Calculated properties

We ran r2SCAN + SOC on valence-band holes in B2 CsBr and found that its highest power factor over relaxation time (300 K) is 14 ×10¹⁰ W/(m K² s), its highest power factor over relaxation time (600 K) is 39 ×10¹⁰ W/(m K² s) and its highest power factor over relaxation time (900 K) is 51 ×10¹⁰ W/(m K² s).
We ran HSE06 + SOC on valence-band holes in BaMg2Se3 [Immm] and found that its highest power factor over relaxation time (with a coefficient of at least 100 microvolt per K, 300 K) is 3.1 ×10¹⁰ W/(m K² s).